Computed values

Crystal, Case, Method, Remark, Result
La2Si2O7 in the amorphous state, "reaction Si-O + NH3 → Si-NH2 + H-O of one molecule with one Si-O bond, at a representative 1.71 Å Si–O bond, with the attacked Si coordinated by 4 O, and the leaving O by 2 Si and 1 La at 88° and 127° to that bond", transition-state theory on r2SCAN+rVV10, "not checked against measurements; a learned potential made the glass; other bonds change too; the search is unsure in glasses with a metal; the highest of 2 saddles; includes the molecule's move from another atom, where it may react more easily; rough, as the saddle's unstable mode wasn't resolved; a higher saddle may lie on the way; no tunnelling or back reaction", log10 of the first-order rate constant in s⁻¹ at 400 °C for a molecule adjacent to the bond 2.6; log10 of the first-order rate constant in s⁻¹ at 900 °C for a molecule adjacent to the bond 7.3
isolated Al adatom at the A-type step (square microfacet) of Zr(0001), -, transition-state theory on PBEsol, "the same calculation in r2SCAN+rVV10 missed its lab check on barriers; the prefactor is assumed, and may be tenfold off", per-path rate constant for interlayer exchange down the step at 25 °C 6.2e+10 s⁻¹; per-path rate constant for interlayer exchange down the step at 100 °C 1.4e+11 s⁻¹
gaseous GeMe3(Me-amd), "name: (N,N'-dimethylacetamidinato)trimethylgermane", G0W0@ωB97X-D3(BJ)//ωB97X-D3(BJ), -, "IE of occupied level 1, numbered from the top with degenerate levels merged 7.9 eV; IE of occupied level 2, numbered from the top with degenerate levels merged 8.9 eV; IE of occupied level 3, numbered from the top with degenerate levels merged 10.3 eV; IE of occupied level 4, numbered from the top with degenerate levels merged 11.4 eV; IE of occupied level 5, numbered from the top with degenerate levels merged 11.5 eV; IE of occupied level 6, numbered from the top with degenerate levels merged 13.2 eV"
extra Ag atom at an interstitial site near the amorphous HfO2/amorphous InGaZn4O7 interface, "3.7 Å inward from interface 2 in amorphous InGaZn4O7, bonded to 4 O at q = +5 and to 3 O + 3 Zn at q = +1", DFT-HSE06, one site in one model; the defect moves or rebonds away from this site; its depth differs with its charge, "net spin magnetic moment in charge state +3 0.00 Bohr magnetons; shortest bond length of the Ag atom, to O, charge state +3 2.283 Å; intrinsic atomic orbital (IAO) partial charge of Ag in charge state +3 0.68 e"